Simulation summary

Crystal & System & Method & Remark & Initial-state contribution to the Zn 1s binding energy shift from the average over Zn atoms in the defect-free film [eV] & Defect-induced initial-state shift in the Zn 1s binding energy of the same atom [eV] \\
\hline
amorphous form of InGaZnO$_{4}$ & Zn atom (bonded to 3 O and 1 H; to 4 O without the defect; 1.77 Å from the defect) at interstitial H (charge -1; as H on metal; nearest metals Ga at 1.6 Å, Zn at 1.8 Å, Zn at 2.9 Å, Zn at 3.2 Å and Zn at 3.3 Å) & r2SCAN meta-GGA & not checked against measurements; a learned potential made the glass; the structure isn't a minimum in HSE06; usually not the lowest form at this charge; without the cell's charged background, about 0.2 eV higher per unit of positive charge; with the core hole its sign may differ & 0.56 & 0.22 \\